First-principles data

compound & symmetry & case & method & remark & result \\
\hline
MnSn(BO3)2 & R-3 & (10-14) surface, ending in O over O and MnSnB2O2 & r²SCAN+U & - & computed gap at face 2.13 eV \\
ordered zinc-blende SiGe & - & Cu diffusing interstitially, +1 charge state & HSE06 & The lowest form's or the saddle's largest moves, in the smaller cell and then in HSE06, add up to over 0.8 Å, so HSE06's value is less sure & migration barrier (in all three dimensions) 0.18 eV \\
SrIr2P2 & P3221 & (0001) surface, ending in P over SrIr and, on the other side, ending in Ir over P & r²SCAN & - & mean surface energy 1.46 J/m²; mean tensile surface stress averaged over directions 0.6 N/m \\
La$_2$WO$_6$ & Pmn2$_1$ & V$_\text{W}$ defect & HSE06 & - & transition level above valence band (+1/-1) 1.59 eV; transition level below conduction band (+1/-1) 2.75 eV; transition level above valence band (-1/-2) 1.82 eV; transition level below conduction band (-1/-2) 2.51 eV; transition level above valence band (-2/-4) 2.31 eV; transition level below conduction band (-2/-4) 2.03 eV \\
SrV$_{0.25}$Ge$_{0.75}$O$_3$ & Pm-3m & random alloy & r²SCAN+U & - & mean nearest neighbour distances (V–O) 1.94 Å; mean nearest neighbour distances (Ge–O) 1.90 Å \\
W$_3$Al & Pm-3n & (1 1 0) surface plane, a half layer of Al termination above W & r²SCAN & - & surface energy 3.15 J/m2 \\
Co$_2$GeO$_4$ & R-3m & (01-12) surface plane, Ge termination above Co$_2$O$_4$, from the bulk band edges & r²SCAN+U & - & electron affinity 2.99 eV \\
α-Al2O3 & R-3c & interstitial Na & r²SCAN with HSE06 band edges & further charges may be stable & unpaired electrons (charge +1) 0.00; unpaired electrons (charge 0) 1 \\